Simulation summary

- a-InGaZnO4 at a low density of 5.53 g/cm³, O atom (bonded to 3 In and 1 Zn; 3.10 Å from the defect) at an O vacancy holding two H (charge +2; as one H on metal and a hydroxyl; the missing O was bonded to 2 In, 1 Ga and 1 Zn; nearest metals Ga at 1.7 Å, Zn at 2.0 Å, In at 2.6 Å, In at 2.9 Å and Ga at 3.1 Å): r²SCAN (remark: such values missed their lab check; a learned potential made the glass) C_Q(¹⁷O) -2.07 MHz, ηQ 0.72